According to DFT-PBEsol, rutile TiO2 with 4 Sn for Ti in 8 formula units (one quasi-random cell, stress-free, space group Cm, the ideal rutile cell's axes a ≤ b) (remark: not checked against measurements) has a lattice constant a of 4.693 Å, a lattice constant b of 4.693 Å, a lattice constant c of 3.078 Å, a volume per formula unit of 33.90 Å³ and a largest deviation of a cell angle from 90° of 0.4 degrees.

At the LAK level, Y2Ni3Si5 (Ibam, no. 72) (r2SCAN-optimized geometry with lattice parameters c < a < b) shows a ballistic conductance per area (across the (001) plane) of 0.357 ×10¹⁵ S/m², a ballistic conductance per area (across the (100) plane) of 0.246 ×10¹⁵ S/m², a ballistic conductance per area (across the (010) plane) of 0.319 ×10¹⁵ S/m², a ballistic conductance per area (across the (110) plane) of 0.282 ×10¹⁵ S/m², a ballistic conductance per area (across the (101) plane) of 0.329 ×10¹⁵ S/m² and a ballistic conductance per area (across the (011) plane) of 0.356 ×10¹⁵ S/m².

At the r2SCAN molecular dynamics level, one impact of a neutral 35 eV Ar atom on bare W(110) slab (launched straight down at a 0 K slab, toward a spot 0.1 Å from the highest W atom, on a line 0.10 Å from a top W and 1.48 Å from another W 2.1 Å below the top, depths counted down from the highest host atom, negative values lying above it) (remark: one trajectory, not a mean) shows a depth of the projectile (at 1 fs) of -4.27 Å, a depth of the projectile (at 6 fs) of -3.62 Å, a depth of the projectile (at 11 fs) of -2.97 Å, a depth of the projectile (at 16 fs) of -2.32 Å, a depth of the projectile (at 21.3 fs) of -1.68 Å and a depth of the projectile (at 26.1 fs) of -1.36 Å.

According to r2SCAN+rVV10, InMe3 adsorbed on amorphous SiO2 with 4.1 F per nm² (molecularly adsorbed at 0.69 per nm²) (remark: one small patch, and a learned potential made the glass; the surface is metastable, as it has a lower form) has a shortest nonbonded distance from adsorbate In to surface O of 2.90 Å.